Calculated properties

We ran LAK on Te_{As} (site 3 of 3) in monoclinic Al5P2As3 (space group Cm, no. 8) (1/9 substitution) and found that its calculated widest gap in the density of states around EF is 2.009 eV and its calculated energy separation between the highest filled and lowest empty states is 0.000 eV.
We ran DFT-LDA on monoclinic CrAlB3 (space group Cm, no. 8) (remark: doubtful: it includes the strain energy of another functional's geometry) and found that its ΔHf is -0.1 eV/atom.
When a (100)-oriented alpha-cesium hydrogen difluoride surface (space group I4/mcm, no. 140) (9.2 Å thin film) is calculated with DFT-LDA (remark: doubtful: it includes the strain energy of another functional's geometry), the surface energy is 0.3 J m⁻².
We ran HSE06@PBE on a (100)-oriented orthorhombic MgHgZnTe3 surface (space group Imm2, no. 44) (8.9 Å thin film) and found that its electron affinity χ is 3.6 eV.